Calculated properties

crystal, symmetry, case, functional, remark, result
NiAl(110) on Ta2Si(101) (CuAl2 structure), -, -, r²SCAN+rVV10, -, equilibrium contact angle 35 deg
rhombohedral Sb2Se2S, No. 166, conduction electrons, r²SCAN with spin–orbit coupling, "The undoped crystal's own electrons and holes change the coefficient by 10 μV/K or more up to 10¹⁸ per cm³ at 300 K, up to 10¹⁹ at 600 K and up to 10¹⁹ at 900 K, and the second set's often at heavier doping and lower temperature too. Those values, of which some even have their sign reversed, hang on the gap, and on giving electrons and holes the same relaxation time. r2SCAN usually makes a gap too narrow. HSE06 gives these bands a gap of 0.18 eV", Seebeck coefficient S at T = 900 K and doping concentration 1e+18 cm⁻³ 13 uV/K
tetragonal Nb5Ir4Pt, No. 123, -, r2SCAN, -, electric field gradient V_zz at Pt -7.67 ×10²¹ V/m²; EFG asymmetry parameter η at the Pt site 0.00
rhombohedral GaAl3O6, No. 148, "magnesium-on-gallium substitution, under the most favorable growth conditions for the defect", r²SCAN with HSE06 band edges, further charges may be stable, ΔH_f (E_F = E_VBM + E_g/2) 0.11 eV
monoclinic Cs8I3Br4, No. 12, -, r²SCAN+rVV10 shifted to the HSE06 gap, -, n(0) 1.94; high-frequency dielectric constant ε_∞ 3.76; index of refraction n for 589 nm light 1.50; long-wavelength birefringence 0.056; birefringence at a wavelength of 589 nm 0.065; direct-transition absorption onset at α = 1 × 10⁴ cm⁻¹ 0.69 eV
orthorhombic K2Pd3US6, No. 69, -, r2SCAN, -, size of the spin moment per uranium atom with spin-orbit interaction included 1.66 μ_B; spin contribution to the total magnetic moment with SOC 1.89 μB per formula unit
orthorhombic Ni2Pt2Cu, No. 71, -, r²SCAN with spin–orbit coupling, -, orbital moment of Ni for a-axis magnetisation 0.011 μ_B; orbital moment of Cu for a-axis magnetisation -0.014 μ_B; nickel orbital moment m_orb for S ∥ c 0.041 μ_B; platinum orbital moment m_orb for S ∥ c 0.082 μ_B; copper orbital moment m_orb for S ∥ c -0.008 μ_B
CdI2-type SiS2, No. 164, -, r²SCAN+rVV10, -, vibrational entropy at 50 K 2.4 J/(mol K)
Mg4CdTe5, P3m1, electrons, r²SCAN with spin–orbit coupling, -, maximum S²σ/τ at 600 K for abs(S) ≥ 100 μV/K 2.8 ×10¹⁰ W/(m K² s)
tetragonal YFe2As2, No. 139, -, r²SCAN with spin–orbit coupling, -, anisotropy constant K 0.57 MJ/m³; E_MAE 0.16 meV per magnetic atom
hexagonal GeO2, -, phosphorus-on-germanium substitution adjacent to an yttrium-on-germanium substitution, HSE06, Y_Ge can rearrange into a lower defect, binding energy (isolated defects minus complex) for (P_Ge–Y_Ge)[+1] from P_Ge[+1] + Y_Ge[0] 0.86 eV; binding energy (isolated defects minus complex) for (P_Ge–Y_Ge)[0] from P_Ge[+1] + Y_Ge[-1] 1.35 eV
CsSnSe3, P-1, "N on Se's site, site 2i at 0.19 0.62 0.61", HSE06, -, (-1/0) defect level above the top of the valence band 1.61 eV; (-1/0) defect level below the bottom of the conduction band 0.28 eV
monoclinic CrNi3Pd4, No. 12, -, r2SCAN, -, PDOS(E_F) of chromium 3d orbitals per eV per atom of Cr 1.15; PDOS(E_F) of nickel 3d orbitals per eV per atom of Ni 1.29; PDOS(E_F) of palladium 4d orbitals per eV per atom of Pd 0.61
PtP2O7, P21/c, holes, r²SCAN with spin–orbit coupling, -, largest ratio of power factor to scattering time at 900 K 5.6 ×10¹⁰ W/(m K² s)
tetragonal Cu2HgSiSe4, No. 121, -, HSE06 with spin–orbit coupling, -, intrinsic S_aa(600 K) -534 uV/K; intrinsic S_aa(900 K) -360 uV/K; undoped c-axis Seebeck coefficient at 600 K -466 uV/K; undoped c-axis Seebeck coefficient at 900 K -301 uV/K
monoclinic Sr2Ir2Al3, No. 12, -, r2SCAN, -, electric field gradient V_zz at Ir -27.2 ×10²¹ V/m²; EFG asymmetry parameter η at the Ir site 0.53
FeNiAu, Imm2, -, r2SCAN, -, electric field gradient V_zz at Au -10.9 ×10²¹ V/m²; EFG asymmetry parameter η at the Au site 0.69; unsigned quadrupole coupling constant (QCC) of Au 144 MHz; highest zero-field quadrupole resonance frequency of the Au nuclei 77.8 MHz
tetragonal Sc2AuAl, No. 123, -, r2SCAN, -, electric field gradient V_zz at Au -0.76 ×10²¹ V/m²; EFG asymmetry parameter η at the Au site 0.00
Ba2YCr3O7, Pmmm, -, r²SCAN with spin–orbit coupling, -, anisotropy constant K 0.037 MJ/m³; E_MAE 0.014 meV per magnetic atom
monoclinic Rb3FeSe4, No. 5, -, r²SCAN+rVV10 shifted to the HSE06 gap, -, theoretical excess of the optical onset over the energy gap 0.04 eV; direct-transition absorption onset at α = 10 × 10⁴ cm⁻¹ 2.19 eV; optical absorption coefficient for vertical transitions at a wavelength of 589 nm 6.4 per μm; η_max of an ideal 0.5 μm thick solar cell (direct transitions only) 26.8 %
Mg0.25Mn0.75Se, F-43m, random alloy, r²SCAN+rVV10, -, mixing energy 6.3 meV atom⁻¹; enthalpic interaction parameter 0.067 eV per shared site; net spin moment m_s 0.00 μB per atom; excess volume over the linear Vegard interpolation between end members 0.3 %
orthorhombic Tl2CrCl3F, No. 65, -, r²SCAN+U+rVV10, -, 3p-projected electron count per Cl site in the occupied bands 5.5; Cl 3p-band center vs. VBM (occupied states) -3.80 eV; 2p-projected electron count per F site in the occupied bands 5.7; F 2p-band center vs. VBM (occupied states) -5.96 eV
monoclinic YAuTe2, No. 8, -, r²SCAN+rVV10 and r²SCAN, -, electron polaron effective mass 0.78 mₑ
rhombohedral Cd4ZnO5, No. 160, p-type transport, HSE06 with spin–orbit coupling, -, largest ratio of power factor to scattering time at room temperature 7.8 ×10¹⁰ W/(m K² s); largest ratio of power factor to scattering time at 600 K 25 ×10¹⁰ W/(m K² s); largest ratio of power factor to scattering time at 900 K 45 ×10¹⁰ W/(m K² s)